Q: What does ωB97M(2)//PBE0-D3(BJ) give for the gas-phase reaction Ti(NMe2)3(OiPr) → TiH(NMe2)3 + Me2CO (remark: not checked against measurements)?
A: The reaction enthalpy at 298 K is 213.4 kJ/mol.